Calculated properties

- Pd5SnP in P4/mmm, (001) surface, terminated by a half layer of P, with 2 Pd beneath: DFT (r2SCAN) average surface stress (f_xx + f_yy)/2 (positive in tension) 0.9 N/m
- SrSn3Se4 in Cmmm, (010) surface, terminated by a half layer of Sn2Se2, with SrSnSe2 beneath: r²SCAN+rVV10 average surface stress (f_xx + f_yy)/2 (positive in tension) 0.4 N/m
- IrAl4Ge in I4_1/amd, (112) surface, Al-terminated, with Al and IrGe beneath: DFT (r2SCAN) average surface stress (f_xx + f_yy)/2 (positive in tension) 0.9 N/m
- ScTa4B6 in Cmmm, (010) surface, B-terminated, with Ta, Ta, B and B beneath: DFT (r2SCAN) average surface stress (f_xx + f_yy)/2 (positive in tension) 3.0 N/m
- SrSn3 in R-3m, (0001) surface, Sr-terminated, with 3 Sn beneath: DFT (r2SCAN) average surface stress (f_xx + f_yy)/2 (positive in tension) 0.0 N/m
- Pt5SnP in P4/mmm, (001) surface, terminated by a half layer of P, with 2 Pt beneath: DFT (r2SCAN) average surface stress (f_xx + f_yy)/2 (positive in tension) 2.0 N/m
- MnP-type MoAs in Pnma, (101) surface, ending in As over As and Mo: DFT (r2SCAN) average surface stress (f_xx + f_yy)/2 (positive in tension) 2.1 N/m
- MgHg2Cd2Se5 in I-4m2, (1110) surface, MgHg2Cd2Se5-terminated, with MgHg2Cd2Se5 beneath: r²SCAN+rVV10 average surface stress (f_xx + f_yy)/2 (positive in tension) 0.3 N/m
- UCu2Ge2 in I4/mmm, (101) surface, terminated by a half layer of U, with Cu beneath: DFT (r2SCAN) average surface stress (f_xx + f_yy)/2 (positive in tension) 0.9 N/m
- Y4GeN3 in P63/mmc, (10-10) surface, ending in Y2GeN2 over Y4N2: DFT (r2SCAN) average surface stress (f_xx + f_yy)/2 (positive in tension) -1.5 N/m
- La3Cu2Sn2 in Immm, (101) surface, terminated by a half layer of La, with La and Sn beneath: DFT (r2SCAN) average surface stress (f_xx + f_yy)/2 (positive in tension) 0.6 N/m
- Mg3Sn in P6_3/mmc, (10-11) surface, MgSn-terminated, with 2 Mg beneath: DFT (r2SCAN) average surface stress (f_xx + f_yy)/2 (positive in tension) 0.8 N/m
- Hf2Hg in I4/mmm, (101) surface, terminated by a half layer of Hg, with Hf beneath: DFT (r2SCAN) average surface stress (f_xx + f_yy)/2 (positive in tension) 2.3 N/m
- CaCu2Si2 in I4/mmm, (101) surface, terminated by a half layer of Ca, with Cu beneath: DFT (r2SCAN) average surface stress (f_xx + f_yy)/2 (positive in tension) 0.5 N/m
- Nb5Ge in Cmmm, (110) surface, terminated by a half layer of Ge, with Nb beneath: DFT (r2SCAN) average surface stress (f_xx + f_yy)/2 (positive in tension) 4.1 N/m
- IrSb in P6_3/mmc, (10-11) surface, terminated by a half layer of Ir, with Sb beneath: DFT (r2SCAN) average surface stress (f_xx + f_yy)/2 (positive in tension) 0.9 N/m
- Cs3In2Br9 in P63/mmc, (0001) surface, ending in Cs over 3 Br: r²SCAN+rVV10 average surface stress (f_xx + f_yy)/2 (positive in tension) 0.0 N/m
- Ni3Sn-type La3Al in P6_3/mmc, (10-10) surface, terminated by 2 La, with Al beneath: DFT (r2SCAN) average surface stress (f_xx + f_yy)/2 (positive in tension) 0.9 N/m
- CaYCuTe3 in P21/m, (10-1) surface, ending in Ca over Te: r²SCAN+rVV10 average surface stress (f_xx + f_yy)/2 (positive in tension) -0.6 N/m
- W4Mo5 in I4/mmm, (110) surface, WMo2-terminated, with W2Mo beneath: DFT (r2SCAN) average surface stress (f_xx + f_yy)/2 (positive in tension) 3.5 N/m
- TmNi4Cd in F-43m, (100) surface, terminated by a half layer of Tm, with 2 Ni beneath: DFT (r2SCAN) average surface stress (f_xx + f_yy)/2 (positive in tension) 1.6 N/m
- EuAl2Ge in Pnma, (001) surface, Al-terminated, with EuGe beneath: DFT (r2SCAN) average surface stress (f_xx + f_yy)/2 (positive in tension) 1.2 N/m
- EuIn2P2 in P6_3/mmc, (0001) surface, In-terminated, with P beneath: r²SCAN+rVV10 average surface stress (f_xx + f_yy)/2 (positive in tension) -0.1 N/m
- AgCd2GaSe2S2 in Cm, (010) surface, AgCd2GaSe2S2-terminated, with AgCd2GaSe2S2 beneath: r²SCAN+rVV10 average surface stress (f_xx + f_yy)/2 (positive in tension) 0.5 N/m